First-principles data

Calculations on Hf [Fm-3m] with PW91 yield a density of electronic states g(E) within roughly 0.2 eV on either side of the Fermi level of 1.409 states/eV per atom, an average electron speed at the Fermi level of 4.876 10⁵ m/s, a polarization-averaged intraband plasma energy of 6.741 eV and a direction-averaged ρλ of 5.799 10⁻¹⁶ Ω m². Calculations on FePtNi2 [Pmma] with GGA-PBEsol yield a density of electronic states g(E) within roughly 0.2 eV on either side of the Fermi level of 0.802 states/eV per atom, a spin polarization near the Fermi level of -56.59 % and a largest atomic spin magnetic moment of 2.966 μB.